{"compound": "Ca3Cu3Zn8", "space_group": "C2/m", "system": "Mg substituting for Zn (5-fold site), 1 in 16", "method": "r²SCAN", "N(E) within ~0.4 eV of E_F [states/eV per atom]": 0.406}
{"compound": "B2 CoGa", "space_group": "Pm-3m", "system": "germanium-for-cobalt substitution, site fraction 1/16", "method": "r²SCAN", "N(E) within ~0.4 eV of E_F [states/eV per atom]": 0.415, "spin polarisation near the Fermi level [%]": 5.41, "total magnetization of the cell [μ_B]": 9.642, "maximum local spin moment [μ_B]": 0.915}
{"compound": "Nb8CN3", "space_group": "P-3m1", "system": "neutral nitrogen vacancy (site 1 of 2), cell size N_atoms = 48", "method": "r2SCAN+SOC", "N(E) within ~0.4 eV of E_F [states/eV per atom]": 0.496}
{"compound": "IrNi2", "space_group": "I4/mmm", "system": "platinum-for-nickel substitution, site fraction 1/18", "method": "HISS", "N(E) within ~0.4 eV of E_F [states/eV per atom]": 0.780}
{"compound": "CsCl-type CoSi", "method": "GGA-PBEsol", "N(E) within ~0.4 eV of E_F [states/eV per atom]": 0.687, "spin polarisation near the Fermi level [%]": -36.00, "maximum local spin moment [μ_B]": 0.494}
{"compound": "Cu2PdGeSe4", "space_group": "I-42m", "system": "antimony-for-selenium substitution, site fraction 1/16", "method": "r²SCAN", "N(E) within ~0.4 eV of E_F [states/eV per atom]": 0.505}
{"compound": "Ru2Co3NiAl6", "space_group": "Pmmm", "system": "germanium-for-aluminum substitution (next to 6 Al, 4 Co, 2 Ni and 2 Ru), site fraction 1/12", "method": "r²SCAN", "N(E) within ~0.4 eV of E_F [states/eV per atom]": 0.368}
{"compound": "2H-TaS2", "space_group": "P63/mmc", "system": "Sn substituting for S, 1 in 16", "method": "r2SCAN+D3(BJ)", "remark": "doubtful: the average over energy may be far from the value at the Fermi level itself, and can even change the other way", "N(E) within ~0.4 eV of E_F [states/eV per atom]": 0.442}
{"compound": "Ru2Co4Cu", "space_group": "P3m1", "system": "silver-for-ruthenium substitution (site 2 of 4), 8.33% Ag substitution", "method": "r²SCAN", "N(E) within ~0.4 eV of E_F [states/eV per atom]": 0.860, "spin polarisation near the Fermi level [%]": -33.82, "total magnetization of the cell [μ_B]": 41.48, "maximum local spin moment [μ_B]": 1.938}
{"compound": "Ta3GaC", "space_group": "Cmcm", "method": "GAM", "N(E) within ~0.4 eV of E_F [states/eV per atom]": 0.375}
{"compound": "Nb4AlGeC2", "space_group": "P-6m2", "system": "neutral niobium antisite on the germanium site, cell size N_atoms = 32", "method": "GGA-PBEsol", "N(E) within ~0.4 eV of E_F [states/eV per atom]": 0.416}
{"compound": "SrPtAs2", "space_group": "Cmcm", "method": "GGA-PBEsol", "N(E) within ~0.4 eV of E_F [states/eV per atom]": 0.333}